Calculated properties

B2 NiTi (Pm-3m), at 8 GPa by DFT-PBEsol -> 589 nm reflectivity 29.63 %, absorption index k at 589 nm 1.374, real part of the complex refractive index at 193 nm 0.762, absorption index k at 193 nm 2.026
Mg₅Y (P4/mmm) by vdW-DF-cx -> 589 nm reflectivity 74.24 %, real part of the complex refractive index at 589 nm 2.218, absorption index k at 589 nm 4.907, real part of the complex refractive index at 193 nm 0.319, absorption index k at 193 nm 1.416